Compound & System & Theory & Remark & Result \\
\hline
Nb–N bond cleavage in NbO(OH)2-NHNbO(OH)2 (a cluster model of an oxidized niobium nitride surface) by HF in aqueous solution & microsolvated by 3 extra waters, 1 mol/L etchant, metal binds the entering ligand first & r²SCAN-D4/SMD//B3LYP-D4 & this method missed its lab check; the change with temperature is unreliable; the metal has fewer neighbors than in many solids, so may react far more easily than its film; the metal may hold too few waters; ωB97M-V's barriers on metals are below measured ones; forms with a further bridge, which can be much lower, were left out & log10 of the Eyring rate per bond in s⁻¹ (80 °C, 1 mol/L of etchant) 7.6 \\
Si–Sn bond cleavage in SiF3-SnH3 (a cluster model of SiGeSn) by F⁻ in aqueous solution & explicit solvation by 3 further H2O, 1 mol dm⁻³ etchant, by an associative mechanism & LC-ωPBE-D3(BJ)/SMD//B3LYP-D4 & this method missed its lab check; the change with temperature is unreliable; rough, as its top isn't a saddle & log10 of the Eyring rate per bond in s⁻¹ (80 °C, 1 mol/L of etchant) 6.8 \\
breaking of the Si–N bond by aqueous H3PO4 in a Si(NHSiH3)(OSiH3)(OH)-NHSiH3 cluster representing silicon oxynitride & explicit solvation by 3 further H2O, 1 mol dm⁻³ etchant, by an associative mechanism & ωB97M-V/C-PCM//B3LYP-D4 & this method missed its lab check; the change with temperature is unreliable; ωB97M-V's Si-N barriers are far below those from measured etch rates & log10 of the Eyring rate per bond in s⁻¹ (80 °C, 1 mol/L of etchant) 4.5; log10 of the Eyring rate per bond in s⁻¹ (160 °C, 1 mol/L of etchant) 3.8 \\
aqueous-phase scission of the silicon–germanium bond in SiH2(GeH3)-GeH3 (a molecular model for SiGe) by the NH2O⁻ ion & explicit solvation by 3 further H2O, 1 mol dm⁻³ etchant, by an associative mechanism & PBE0-D3(BJ)/SMD//B3LYP-D4 & this method missed its lab check; the change with temperature is unreliable; ωB97M-V's barriers for Ge and SiGe are far above those from measured etch rates & log10 of the Eyring rate per bond in s⁻¹ (80 °C, 1 mol/L of etchant) 2.4 \\